Calculated properties

Compound, Space group, System, Functional, Remark, Energy of substitution [eV]
CaCrF4, I4/mcm, "O substituting for F, 1 in 16", DFT-LDA, doubtful: it includes the strain energy of another functional's geometry, 0.69
ordered In0.2Ga0.6Al0.2Sb, #8, "Si_{Sb} defect (next to 1 Ga and 3 In), 1 of 15 replaced", GGA-PBE, doubtful, 0.71